clean β-Si3N4(0001) surface, N atom (in C6H18N3Ti; bonded to 2 C and Ti, and to Si of the surface; one of 2 alike) of reacted Ti(NMe2)4 (split into C6H18N3Ti (on N and Si) and C2H6N (on Si)), surface coverage 0.67 nm⁻² | HSE06 ΔSCF on r2SCAN+rVV10 geometries (remark: its lab check passed, but had no case like this; the surface is metastable, as it has a lower form; other products may be lower) | N 1s binding energy (referenced to the vacuum level of the adsorbate-free surface, calibrated to one measured line) 404.55 eV | N 1s CLS relative to the substrate component 1.89 eV
hydroxylated monoclinic HfO2(-111), with 2.3 terminal OH and 2.3 bridging OH per nm², N atom (in C9H23HfN3; bonded to 2 C and Hf, and to Hf of the surface; one of 2 alike) of the adsorbed product of the step O-Hf(NEtMe)3* + O → O-Hf(NEtMe)2(NMeCHMe)* + OH (earlier: Hf(NEtMe)4 binds at O-H and loses NEtMe as HNEtMe), coverage 0.76 per nm² | PBEsol ΔSCF on r2SCAN+rVV10 geometries (remark: its lab check passed, but had no case like this; the product may have lower forms) | N 1s binding energy (referenced to the vacuum level of the adsorbate-free surface, calibrated to one measured line) 403.09 eV